CH2CNCCH adsorbed on Co/Si-terminated CoSi2(110) by RPBE//rev-vdW-DF2 (remark: the same calculation in rev-vdW-DF2 missed its lab check on binding energies) -> adsorption free energy in the harmonic approximation at 200 °C and 10 Pa -0.96 eV, adsorption free energy in the harmonic approximation at 300 °C and 10 Pa -0.62 eV, adsorption free energy in the harmonic approximation at 400 °C and 10 Pa -0.28 eV
adsorbed CH₂CCHCCH on the Al/Cu-terminated (001) facet of the η2 phase of CuAl (lattice parameters a > c > b) by RPBE//rev-vdW-DF2 (remark: the same calculation in rev-vdW-DF2 missed its lab check on binding energies) -> adsorption free energy in the harmonic approximation at 200 °C and 10 Pa -0.37 eV, adsorption free energy in the harmonic approximation at 300 °C and 10 Pa -0.05 eV, adsorption free energy in the harmonic approximation at 400 °C and 10 Pa 0.27 eV
Al(N(CH3)2)2Cl adsorbed on Al/Cu-terminated θ-CuAl2(101) by rev-vdW-DF2 (remark: this method missed its lab check on binding energies) -> adsorption free energy in the harmonic approximation at 200 °C and 10 Pa -0.90 eV, adsorption free energy in the harmonic approximation at 300 °C and 10 Pa -0.59 eV, adsorption free energy in the harmonic approximation at 400 °C and 10 Pa -0.28 eV
CH₃N(CH₃)CH₂CHNCH₃/NiAl(100) (Al-terminated) by RPBE//rev-vdW-DF2 (remark: the same calculation in rev-vdW-DF2 missed its lab check on binding energies) -> adsorption free energy in the harmonic approximation at 200 °C and 10 Pa -0.14 eV, adsorption free energy in the harmonic approximation at 300 °C and 10 Pa 0.19 eV, adsorption free energy in the harmonic approximation at 400 °C and 10 Pa 0.52 eV
CH₃/Ni₂Al₃(10-11) (Al-terminated) by rev-vdW-DF2 (remark: this method missed its lab check on binding energies) -> adsorption free energy in the harmonic approximation at 200 °C and 10 Pa -1.46 eV, adsorption free energy in the harmonic approximation at 300 °C and 10 Pa -1.23 eV, adsorption free energy in the harmonic approximation at 400 °C and 10 Pa -1.01 eV
TiF₃ adsorbate on a Si/Ti-terminated (131) slab of C54-type TiSi₂ (bulk axes a < b < c) by RPBE//rev-vdW-DF2 (remark: the same calculation in rev-vdW-DF2 missed its lab check on binding energies) -> adsorption free energy in the harmonic approximation at 200 °C and 10 Pa -1.66 eV, adsorption free energy in the harmonic approximation at 300 °C and 10 Pa -1.39 eV, adsorption free energy in the harmonic approximation at 400 °C and 10 Pa -1.11 eV
cyclic surface species [CH(SiCl₃)CHCHCHCH] on the Si termination of Mo₅Si₃(110) by optB88-vdW//rev-vdW-DF2 (remark: the same calculation in rev-vdW-DF2 missed its lab check on binding energies) -> adsorption free energy in the harmonic approximation at 200 °C and 10 Pa -0.15 eV, adsorption free energy in the harmonic approximation at 300 °C and 10 Pa 0.16 eV, adsorption free energy in the harmonic approximation at 400 °C and 10 Pa 0.47 eV
CpH adsorbed on Al-terminated D023-ZrAl3(110) by r²SCAN+rVV10//rev-vdW-DF2 (remark: the same calculation in rev-vdW-DF2 missed its lab check on binding energies) -> adsorption free energy in the harmonic approximation at 200 °C and 10 Pa 0.10 eV, adsorption free energy in the harmonic approximation at 300 °C and 10 Pa 0.37 eV, adsorption free energy in the harmonic approximation at 400 °C and 10 Pa 0.63 eV